Relaxed structures from a DFT study of the reaction N2H4 → NHNH2* + H* (dissociative adsorption) on W(110), with half a layer of O in threefold hollows (2×1)

They can include metastable forms and reference structures, such as a clean host or a free molecule. Learned potentials proposed many of the starting structures, and made any amorphous part.

A slab (H4N2O8W64), relaxed in r2SCAN+rVV10 with the first 32 atoms held:
78
Lattice="10.9511 0 0 -3.6504 10.3248 0 0 0 22.5" pbc="T T F"
W 0.913 1.291 6
W 3.65 1.291 6
W 6.388 1.291 6
W 9.126 1.291 6
W 0 3.872 6
W 2.738 3.872 6
W 5.475 3.872 6
W 8.213 3.872 6
W -0.913 6.453 6
W 1.825 6.453 6
W 4.563 6.453 6
W 7.301 6.453 6
W -1.825 9.034 6
W 0.913 9.034 6
W 3.65 9.034 6
W 6.388 9.034 6
W 0 0 8.235
W 2.738 0 8.235
W 5.476 0 8.235
W 8.213 0 8.235
W -0.913 2.581 8.235
W 1.825 2.581 8.235
W 4.563 2.581 8.235
W 7.301 2.581 8.235
W -1.825 5.162 8.235
W 0.913 5.162 8.235
W 3.65 5.162 8.235
W 6.388 5.162 8.235
W -2.738 7.744 8.235
W 0 7.744 8.235
W 2.738 7.744 8.235
W 5.475 7.744 8.235
W 0.888 1.31 10.512
W 3.627 1.306 10.461
W 6.376 1.294 10.486
W 9.114 1.296 10.464
W -0.016 3.891 10.517
W 2.716 3.884 10.455
W 5.465 3.882 10.487
W 8.213 3.886 10.477
W -0.916 6.473 10.498
W 1.809 6.474 10.453
W 4.553 6.463 10.495
W 7.295 6.459 10.467
W -1.836 9.047 10.5
W 3.639 9.04 10.494
W 6.373 9.042 10.461
W 0.897 9.061 10.454
W 7.251 2.534 12.639
W 5.365 0.086 12.662
W 10.84 0.079 12.678
W 1.83 2.56 12.714
W 4.44 2.669 12.662
W 0.92 5.14 12.696
W 6.371 5.128 12.7
W 3.542 5.247 12.654
W 8.983 5.21 12.749
W 0.016 7.732 12.696
W 5.496 7.712 12.718
W 2.643 7.836 12.652
W 8.116 7.803 12.671
W -0.911 10.303 12.718
W 4.567 10.288 12.706
W 9.91 2.592 12.76
O 1.332 0.902 13.88
O 6.836 0.906 13.867
O 0.513 3.521 13.909
O 5.925 3.472 13.87
O -0.379 6.15 13.884
O 4.978 6.057 13.863
O 4.07 8.635 13.86
O -1.408 8.65 13.858
N 9.191 2.934 14.908
N 9.015 4.386 14.926
H 8.323 2.488 15.203
H -1.067 4.81 15.259
H 8.253 4.644 15.549
H 9.934 2.672 15.557

A slab (H4N2O8W64), relaxed in r2SCAN+rVV10 with the first 32 atoms held:
78
Lattice="10.9511 0 0 -3.6504 10.3248 0 0 0 22.5" pbc="T T F"
W 0.913 1.291 6
W 3.65 1.291 6
W 6.388 1.291 6
W 9.126 1.291 6
W 0 3.872 6
W 2.738 3.872 6
W 5.475 3.872 6
W 8.213 3.872 6
W -0.913 6.453 6
W 1.825 6.453 6
W 4.563 6.453 6
W 7.301 6.453 6
W -1.825 9.034 6
W 0.913 9.034 6
W 3.65 9.034 6
W 6.388 9.034 6
W 0 0 8.235
W 2.738 0 8.235
W 5.476 0 8.235
W 8.213 0 8.235
W -0.913 2.581 8.235
W 1.825 2.581 8.235
W 4.563 2.581 8.235
W 7.301 2.581 8.235
W -1.825 5.162 8.235
W 0.913 5.162 8.235
W 3.65 5.162 8.235
W 6.388 5.162 8.235
W -2.738 7.744 8.235
W 0 7.744 8.235
W 2.738 7.744 8.235
W 5.475 7.744 8.235
W 7.281 6.458 10.447
W 0.904 1.3 10.494
W 3.634 1.299 10.456
W 6.38 1.302 10.492
W 9.113 1.312 10.45
W -0.009 3.883 10.495
W 2.719 3.885 10.461
W 5.461 3.881 10.499
W 8.187 3.876 10.453
W -0.928 6.456 10.491
W 1.799 6.475 10.488
W 4.542 6.473 10.508
W -1.821 9.033 10.499
W 0.904 9.032 10.491
W 3.649 9.049 10.499
W 6.376 9.046 10.453
W 5.389 0.11 12.643
W 10.868 0.091 12.645
W 9.012 5.236 12.638
W 8.117 7.826 12.649
W 1.843 2.557 12.71
W 7.31 2.556 12.714
W 4.465 2.662 12.669
W 9.94 2.664 12.659
W 0.91 5.131 12.716
W 6.395 5.133 12.714
W 3.55 5.242 12.667
W 5.516 7.719 12.7
W -0.892 10.308 12.715
W 4.592 10.311 12.691
W 0.024 7.741 12.827
W 2.67 7.806 12.762
O 1.346 0.915 13.858
O 6.836 0.891 13.87
O 0.426 3.474 13.857
O 5.893 3.483 13.869
O -0.552 5.965 13.891
O 4.989 6.067 13.875
O -1.476 8.673 13.886
O 4.236 8.713 13.891
N 2.161 7.825 14.974
N 0.721 7.87 14.979
H 0.322 7.056 15.45
H 0.384 8.723 15.42
H 2.569 8.658 15.397
H 2.501 7.008 15.478

A slab (H4N2O8W64), relaxed in r2SCAN+rVV10 with the first 32 atoms held:
78
Lattice="10.9511 0 0 -3.6504 10.3248 0 0 0 22.5" pbc="T T F"
W 0.913 1.291 6
W 3.65 1.291 6
W 6.388 1.291 6
W 9.126 1.291 6
W 0 3.872 6
W 2.738 3.872 6
W 5.475 3.872 6
W 8.213 3.872 6
W -0.913 6.453 6
W 1.825 6.453 6
W 4.563 6.453 6
W 7.301 6.453 6
W -1.825 9.034 6
W 0.913 9.034 6
W 3.65 9.034 6
W 6.388 9.034 6
W 0 0 8.235
W 2.738 0 8.235
W 5.476 0 8.235
W 8.213 0 8.235
W -0.913 2.581 8.235
W 1.825 2.581 8.235
W 4.563 2.581 8.235
W 7.301 2.581 8.235
W -1.825 5.162 8.235
W 0.913 5.162 8.235
W 3.65 5.162 8.235
W 6.388 5.162 8.235
W -2.738 7.744 8.235
W 0 7.744 8.235
W 2.738 7.744 8.235
W 5.475 7.744 8.235
W 0.893 1.311 10.508
W 3.629 1.3 10.46
W 6.376 1.296 10.496
W 9.114 1.306 10.471
W -0.003 3.888 10.498
W 2.721 3.886 10.457
W 5.468 3.881 10.494
W 8.212 3.876 10.469
W -0.92 6.467 10.498
W 1.81 6.477 10.451
W 4.553 6.461 10.498
W 7.284 6.463 10.456
W -1.837 9.044 10.502
W 3.639 9.042 10.495
W 6.37 9.041 10.456
W 0.892 9.051 10.465
W 9.03 5.238 12.649
W 5.367 0.083 12.67
W 10.842 0.066 12.654
W 7.278 2.546 12.685
W 1.829 2.556 12.707
W 4.447 2.662 12.66
W 0.929 5.139 12.692
W 6.406 5.134 12.712
W 3.558 5.246 12.655
W 0.01 7.721 12.719
W 5.493 7.71 12.714
W 2.636 7.827 12.66
W 8.114 7.819 12.667
W -0.909 10.3 12.724
W 4.566 10.284 12.698
W 9.897 2.614 12.804
O 1.32 0.898 13.878
O 6.841 0.902 13.871
O 5.901 3.476 13.858
O 0.542 3.56 13.896
O -0.482 6.061 13.856
O 4.986 6.061 13.856
O -1.413 8.643 13.865
O 4.07 8.634 13.854
N 9.572 2.327 15.035
H 8.837 1.668 15.284
H -0.51 1.916 15.379
H 8.491 3.927 15.518
H -0.856 4.155 15.593
N 9.354 3.509 15.864

A slab (H4N2O8W64), relaxed in r2SCAN+rVV10 with the first 32 atoms held:
78
Lattice="10.9511 0 0 -3.6504 10.3248 0 0 0 22.5" pbc="T T F"
W 0.913 1.291 6
W 3.65 1.291 6
W 6.388 1.291 6
W 9.126 1.291 6
W 0 3.872 6
W 2.738 3.872 6
W 5.476 3.872 6
W 8.213 3.872 6
W -0.913 6.453 6
W 1.825 6.453 6
W 4.563 6.453 6
W 7.301 6.453 6
W -1.825 9.034 6
W 0.913 9.034 6
W 3.65 9.034 6
W 6.388 9.034 6
W 0 0 8.235
W 2.738 0 8.235
W 5.476 0 8.235
W 8.213 0 8.235
W -0.913 2.581 8.235
W 1.825 2.581 8.235
W 4.563 2.581 8.235
W 7.301 2.581 8.235
W -1.825 5.162 8.235
W 0.913 5.162 8.235
W 3.65 5.162 8.235
W 6.388 5.162 8.235
W -2.738 7.744 8.235
W 0 7.744 8.235
W 2.738 7.744 8.235
W 5.476 7.744 8.235
W 0.902 1.303 10.499
W 3.636 1.317 10.454
W 6.377 1.296 10.493
W 9.111 1.298 10.46
W -0.025 3.891 10.511
W 2.714 3.887 10.46
W 5.463 3.876 10.485
W 8.202 3.877 10.463
W -0.929 6.473 10.517
W 1.803 6.466 10.455
W 4.553 6.463 10.487
W 7.3 6.468 10.476
W 3.641 9.044 10.494
W 6.382 9.04 10.467
W -1.828 9.055 10.498
W 0.897 9.055 10.452
W 6.338 5.116 12.638
W 5.382 0.093 12.651
W 10.854 0.061 12.67
W 7.304 2.545 12.705
W 1.825 2.559 12.717
W 4.452 2.668 12.661
W 9.928 2.66 12.676
W 0.918 5.142 12.713
W 3.527 5.251 12.661
W 0.008 7.722 12.696
W 5.459 7.709 12.7
W 2.63 7.83 12.654
W 8.07 7.791 12.748
W -0.895 10.313 12.696
W 4.584 10.295 12.718
W 8.997 5.174 12.759
O 1.33 0.907 13.858
O 6.808 0.893 13.86
O 0.418 3.485 13.879
O 5.924 3.489 13.866
O -0.399 6.104 13.909
O 5.012 6.054 13.869
O 4.066 8.639 13.862
O -1.291 8.732 13.884
N 8.278 5.515 14.907
N 8.107 6.967 14.925
H 7.408 5.071 15.201
H -1.972 7.388 15.252
H 9.019 5.25 15.558
H 7.35 7.229 15.553

A slab (H4N2O8W64), relaxed in r2SCAN+rVV10 with the first 32 atoms held:
78
Lattice="10.9511 0 0 -3.6504 10.3248 0 0 0 22.5" pbc="T T F"
W 0.913 1.291 6
W 3.65 1.291 6
W 6.388 1.291 6
W 9.126 1.291 6
W 0 3.872 6
W 2.738 3.872 6
W 5.475 3.872 6
W 8.213 3.872 6
W -0.913 6.453 6
W 1.825 6.453 6
W 4.563 6.453 6
W 7.301 6.453 6
W -1.825 9.034 6
W 0.913 9.034 6
W 3.65 9.034 6
W 6.388 9.034 6
W 0 0 8.235
W 2.738 0 8.235
W 5.476 0 8.235
W 8.213 0 8.235
W -0.913 2.581 8.235
W 1.825 2.581 8.235
W 4.563 2.581 8.235
W 7.301 2.581 8.235
W -1.825 5.162 8.235
W 0.913 5.162 8.235
W 3.65 5.162 8.235
W 6.388 5.162 8.235
W -2.738 7.744 8.235
W 0 7.744 8.235
W 2.738 7.744 8.235
W 5.475 7.744 8.235
W 7.284 6.472 10.447
W 0.91 1.29 10.496
W 3.643 1.299 10.486
W 6.376 1.309 10.511
W 9.109 1.305 10.456
W -0.008 3.878 10.49
W 2.731 3.876 10.459
W 5.474 3.893 10.488
W 8.194 3.886 10.453
W -0.928 6.45 10.485
W 1.814 6.463 10.465
W 4.551 6.473 10.501
W -1.84 9.029 10.48
W 0.891 9.036 10.474
W 6.371 9.05 10.457
W 3.642 9.052 10.505
W 9.032 5.262 12.646
W 8.136 7.857 12.642
W 5.399 0.024 12.7
W 10.866 0.089 12.662
W 7.303 2.549 12.705
W 1.802 2.562 12.696
W 4.426 2.676 12.734
W 9.922 2.664 12.653
W 0.925 5.123 12.71
W 6.403 5.141 12.692
W 3.557 5.212 12.666
W 0.003 7.704 12.727
W 5.48 7.727 12.709
W 2.627 7.787 12.726
W 4.571 10.298 12.713
W -0.906 10.313 12.751
O 4.985 6.07 13.848
O 1.324 0.942 13.883
O 6.866 0.919 13.9
O 0.407 3.48 13.853
O 5.995 3.554 13.884
O -0.499 6.01 13.867
O -1.406 8.601 13.899
O 4.105 8.649 13.889
H 1.364 8.009 14.064
N 4.138 0.336 14.381
N 4.251 1.707 14.792
H 0.483 10.021 15.176
H 5.132 1.857 15.289
H 3.465 1.987 15.376

A slab (H4N2O8W64), relaxed in r2SCAN+rVV10 with the first 32 atoms held:
78
Lattice="10.9511 0 0 -3.6504 10.3248 0 0 0 22.5" pbc="T T F"
W 0.913 1.291 6
W 3.65 1.291 6
W 6.388 1.291 6
W 9.126 1.291 6
W 0 3.872 6
W 2.738 3.872 6
W 5.476 3.872 6
W 8.213 3.872 6
W -0.913 6.453 6
W 1.825 6.453 6
W 4.563 6.453 6
W 7.301 6.453 6
W -1.825 9.034 6
W 0.913 9.034 6
W 3.65 9.034 6
W 6.388 9.034 6
W 0 0 8.235
W 2.738 0 8.235
W 5.476 0 8.235
W 8.213 0 8.235
W -0.913 2.581 8.235
W 1.825 2.581 8.235
W 4.563 2.581 8.235
W 7.301 2.581 8.235
W -1.825 5.162 8.235
W 0.913 5.162 8.235
W 3.65 5.162 8.235
W 6.388 5.162 8.235
W -2.738 7.744 8.235
W 0 7.744 8.235
W 2.738 7.744 8.235
W 5.476 7.744 8.235
W 6.371 9.053 10.447
W 0.898 1.286 10.48
W 3.629 1.293 10.474
W 6.379 1.308 10.505
W 9.109 1.306 10.456
W -0.003 3.871 10.495
W 2.73 3.88 10.486
W 5.463 3.89 10.511
W 8.197 3.886 10.456
W -0.921 6.46 10.49
W 1.819 6.457 10.459
W 4.562 6.474 10.487
W 7.281 6.467 10.452
W -1.84 9.032 10.484
W 0.901 9.044 10.465
W 3.638 9.054 10.5
W 10.873 0.113 12.642
W 8.119 7.843 12.646
W 5.364 0.044 12.726
W 4.487 2.605 12.699
W 7.308 2.555 12.713
W 9.953 2.671 12.662
W 0.889 5.144 12.696
W 6.391 5.13 12.704
W 9.009 5.245 12.653
W 3.513 5.257 12.734
W 0.012 7.704 12.71
W 5.49 7.722 12.691
W 2.644 7.793 12.666
W -0.91 10.285 12.726
W 4.568 10.308 12.709
W 1.831 2.569 12.75
O 4.073 8.651 13.847
O 1.331 0.857 13.899
O 6.844 0.905 13.889
O 0.412 3.523 13.883
O 5.953 3.5 13.9
O -0.506 6.061 13.853
O 5.082 6.135 13.883
O -1.411 8.592 13.867
H 4.102 0.267 14.063
N 3.225 2.916 14.38
N 3.337 4.287 14.791
H 3.222 2.276 15.175
H 4.217 4.437 15.29
H 2.55 4.566 15.375
